First-principles data

According to r²SCAN+rVV10, C$_{12}$H$_{12}$N$_2$O$_2$ (space group P2$_1$/c) has a valence-band separation E$_{v1}$ − E$_{v2}$ of 0.00 eV.

At the DFT (r2SCAN) level, ZrPd6Si4 (space group P-6m2) shows a rigidity modulus of 62.0 GPa, a Young's modulus E of 167 GPa, a Poisson's ratio ν of 0.35, a density of 8.52 g/cc, a bulk modulus of 185 GPa and an A$_U$ of 0.14.

According to DFT (r2SCAN), CaMgNi (space group Pnma) has a position of the reflectivity dip of 490 nm and a minimum reflectance of the dip of 63 %.

According to DFT (r2SCAN), CaPd4Ag (space group F-43m) has a reflectivity for light of wavelength 450 nm of 51 %, a reflectivity for light of wavelength 550 nm of 60 %, a reflectivity for light of wavelength 633 nm of 60 % and a reflectivity for light of wavelength 650 nm of 62 %.

At the DFT (r2SCAN) level, BCuNi2 (space group C2/m) shows an interband ε$_2$ at 3 eV of 8.7 and an interband ε$_2$ at 5 eV of 6.4.

At the DFT (r2SCAN) level, the 151Eu Mössbauer spectrum of Rb3Eu(BO3)2 (space group Pnnm) shows a δ(Eu) relative to EuF$_3$ of 0.3 mm/s.

According to DFT (r2SCAN), CaZrPt$_2$Ga$_2$ (space group P-3m1) has a V$_{zz}$(Ca) of -2.10 ×10²¹ V/m², an electric field gradient asymmetry η at the calcium nucleus of 0.00, a size of the Ca NMR quadrupolar coupling C$_Q$ of 2.07 MHz, a highest zero-field quadrupole resonance frequency of the Ca nuclei of 0.444 MHz, a V$_{zz}$(Zr) of 2.37 ×10²¹ V/m² and an electric field gradient asymmetry η at the zirconium nucleus of 0.00.

According to DFT (r2SCAN), Pd$_2$InSn$_2$ (space group Pmmn) has a minimum Pd–Sn interatomic distance of 2.79 Å and a minimum Pd–In interatomic distance of 2.81 Å.

At the DFT (r2SCAN) level, VW2Cr3 (space group P4/mmm) shows a formation energy of 0.08 eV per atom.

At the DFT (r2SCAN) level, Mg$_5$GaAl$_2$ (space group Cmcm) shows a real dielectric function ε$_1$(633 nm) of -36 and an imaginary part of the dielectric function at 633 nm of 17.

At the r²SCAN+rVV10 level, Cs2Pa2Se6U (space group C2/m) shows a per-atom electron population of the occupied Cs(5p) states of 6.0, a cesium 5p band centre (filled states only, Fermi level at zero) of -10.16 eV, a per-atom electron population of the occupied Pa(6d) states of 2.4, a per-atom electron population of the occupied Pa(5f) states of 1.9, a protactinium 5f band centre (filled states only, Fermi level at zero) of -1.05 eV and a per-atom electron population of the occupied U(6d) states of 2.0.

According to DFT (r2SCAN), Ca$_2$AgAl$_6$ (space group C2/m) has a volume per atom of 20.2 Å³ per atom.

According to r²SCAN+rVV10, KCuRhBr$_6$ (space group C2) has an electron mass in a direction 21° away from the perpendicular to the b–c plane of 5.3 m₀, a m$_e$* at 20° from [10−1] of 9.2 m₀ and an electron effective mass along b of 25 m₀.

According to DFT (r2SCAN), SrMgIn$_2$ (space group Pnma) has a reflectivity for light of wavelength 450 nm of 66 %, a reflectivity for light of wavelength 550 nm of 69 %, a reflectivity for light of wavelength 633 nm of 68 % and a reflectivity for light of wavelength 650 nm of 67 %.

According to DFT (r2SCAN), Cu2DyGe2 (space group I4/mmm) has a minimum Cu–Ge interatomic distance of 2.42 Å and a minimum Dy–Ge interatomic distance of 3.10 Å.

According to r²SCAN+rVV10, Ba$_3$AgNbS$_6$ (space group R-3c) has a size of the S NMR quadrupolar coupling C$_Q$ of 3.11 MHz and a highest zero-field quadrupole resonance frequency of the S nuclei of 1.57 MHz.